First-principles data

PBEsol ΔSCF on r2SCAN+rVV10 geometries run on Ru(0001)-(2×2) with 0.25 ML of O in hcp sites, surface Ru atom (bonded to H and 9 Ru; 1.2 Å below the adsorbate-free surface's top heavy atom; one of 2 alike) beside reacted SiH3(NMe2) (split into C2H7NSi (on Ru) and 2 × H (on Ru)), adsorbed at an areal density of 0.99/nm² (remark: its lab check passed, but had no case like this; other products may be lower) finished: Ru 3d5/2 binding energy (referenced to the Fermi level, calibrated to one measured line) = 279.55 eV, Ru 3d5/2 chemical shift referenced to the substrate's own Ru 3d5/2 line = -0.44 eV
RPBE ΔSCF on r2SCAN+rVV10 geometries run on bare RuAl(110) surface, surface Ru atom (bonded to 6 Al and 4 Ru, and to Si and I of the adsorbate; 0.3 Å above the adsorbate-free surface's top heavy atom) beside reacted SiI4 (split into ISi (on Ru) and 3 × I (on Ru)), adsorbed at an areal density of 1.00/nm² (remark: its lab check passed, but had no case like this; its calibration, in a metal, may not carry over; other products may be lower) finished: Ru 3d5/2 binding energy (referenced to the Fermi level, calibrated to one measured line) = 279.10 eV